Within DFT (r2SCAN), NdP5 (space group P21/m) (absolute temperature 600 K) is found to have a κ-weighted median phonon group velocity for transport along the least conductive direction of 1.7 km/s and a median heat-carrier lifetime in the least thermally conductive direction of 8.9 ps.
Within r2SCAN+rVV10, NbSe2Br2 (space group C2/m) (absolute temperature 300 K) is found to have a median group velocity vg of the heat carriers in the direction of maximum thermal conductivity of 2.1 km/s and a median lifetime of heat-carrying phonons along the direction of highest thermal conductivity of 18 ps.
Within DFT (r2SCAN), KCr5S8 (space group C2/m) (at 600 K) is found to have a median group velocity vg of the heat carriers in the direction of maximum thermal conductivity of 2.1 km/s and a median lifetime of heat-carrying phonons along the direction of highest thermal conductivity of 1.7 ps.
NbO2I (space group Pnma) (absolute temperature 600 K) was studied in r2SCAN+rVV10, where its κ-weighted median phonon group velocity for transport along the least conductive direction equals 1.5 km/s and its median heat-carrier lifetime in the least thermally conductive direction equals 36 ps.
Within r2SCAN+U, ZnInMoF6 (space group P312) (absolute temperature 300 K) is found to have a median group velocity vg of the heat carriers in the direction of maximum thermal conductivity of 1.3 km/s and a median lifetime of heat-carrying phonons along the direction of highest thermal conductivity of 1.0 ps.
Within DFT (r2SCAN), KErO2 (space group R-3m) (absolute temperature 600 K) is found to have a κ-weighted median phonon group velocity for transport along the least conductive direction of 2.2 km/s and a median heat-carrier lifetime in the least thermally conductive direction of 7.3 ps.
Within r2SCAN+U+rVV10, CoMn5O12 (space group C2/m) (absolute temperature 300 K) is found to have a median group velocity vg of the heat carriers in the direction of maximum thermal conductivity of 4.4 km/s and a median lifetime of heat-carrying phonons along the direction of highest thermal conductivity of 15 ps.
MnPdTeO6 (space group P-31c) (absolute temperature 600 K) was studied in r2SCAN+U, where its κ-weighted median phonon group velocity for transport along the least conductive direction equals 2.0 km/s and its median heat-carrier lifetime in the least thermally conductive direction equals 6.9 ps.
Within r2SCAN+rVV10, PSe (space group C2/m) (at 600 K) is found to have a median group velocity vg of the heat carriers in the direction of maximum thermal conductivity of 2.4 km/s and a median lifetime of heat-carrying phonons along the direction of highest thermal conductivity of 3.1 ps.
Within r2SCAN+rVV10, PdGeSe3 (space group C2/m) (absolute temperature 300 K) is found to have a median group velocity vg of the heat carriers in the direction of maximum thermal conductivity of 2.1 km/s and a median lifetime of heat-carrying phonons along the direction of highest thermal conductivity of 14 ps.
Within DFT (r2SCAN), TiSn2O4 (space group P42/mbc) (absolute temperature 300 K) is found to have a κ-weighted median phonon group velocity for transport along the least conductive direction of 2.0 km/s and a median heat-carrier lifetime in the least thermally conductive direction of 14 ps.
Within r2SCAN+rVV10, PaOBr3 (space group C2/m) (absolute temperature 300 K) is found to have a κ-weighted median phonon group velocity for transport along the least conductive direction of 0.81 km/s and a median heat-carrier lifetime in the least thermally conductive direction of 6.5 ps.